* tetragonal TcFe₃Si₈ (P4/mmm, no. 123): r²SCAN (remark: the magnetic order is undecided) total magnetic moment per atom 0.0 Bohr magnetons per atom